With DFT-LDA, we obtain for MnNiPdO$_6$ (P312) (remark: doubtful: it includes the strain energy of another functional's geometry) an E$_{form}$ of -1.14 eV per atom.

Calculations on TiMo$_3$ (P4/mmm) with rSCAN (remark: doubtful: it includes the strain energy of another functional's geometry) yield an E$_{form}$ of -0.12 eV per atom.

Calculations on Na2Se5 (C2/m) with r²SCAN yield an E$_{form}$ of -0.55 eV per atom.

Calculations on In5PAs2Sb2 (R3m) with r²SCAN yield an E$_{form}$ of -0.29 eV per atom.

With HSE, we obtain for BaGa$_3$Si (I4mm) (remark: doubtful: it includes the strain energy of another functional's geometry) an E$_{form}$ of -0.39 eV per atom.

Calculations on RbKCdO2 (I4mm) with RPA@r2SCAN yield an E$_{form}$ of -1.24 eV per atom.

Calculations on BaCa3Se4 (P63/mmc) with GGA-PBEsol yield an E$_{form}$ of -2.03 eV per atom.

Calculations on Cu$_3$AgBr$_4$Cl$_4$ (C2/m) with DFT-LDA (remark: doubtful) yield an E$_{form}$ of -0.63 eV per atom.